First-principles data

We ran r2SCAN on the (31-42) face of Ce3La9N13 in R3 (remark: may be polar) and found that its surface energy is 0.7 J/m². We ran r2SCAN+rVV10 on the (001) face of HfBa2Te2Se2 in Pbam and found that its surface energy is 0.5 J/m². We ran r2SCAN+rVV10 on the (210) face of InSi2P in P21 (remark: may be polar) and found that its surface energy is 1.1 J/m². We ran r2SCAN+rVV10 on the (010) face of Al3SbTe3 in Amm2 and found that its surface energy is 0.5 J/m². When the (100) face of laurite (ruthenium disulphide) is calculated with r2SCAN, the surface energy is 1.3 J/m². When the (211) face of cobalt monoboride (CoB) in Pnma (without spin polarization) is calculated with r2SCAN, the surface energy is 2.8 J/m². When the (100) face of Rh3Bi3O11 in Pn-3 is calculated with r2SCAN, the surface energy is 1.0 J/m². When the (110) face of Pb2Tb2Ca4CO in P4/mmm is calculated with r2SCAN, the surface energy is 1.1 J/m². We ran r2SCAN+rVV10 on the (010) surface of Ga3GeSbAs2 in Imm2 and found that its surface energy is 0.8 J/m². We ran r2SCAN on the (110) face of AlCu7 in Fm-3m and found that its surface energy is 1.8 J/m². We ran PBEsol on the (112) face of Mg5Si3 in I4/mcm and found that its surface energy is 0.8 J/m². We ran r2SCAN on the (010) face of GeSi11C12 in Pm and found that its surface energy is 2.8 J/m².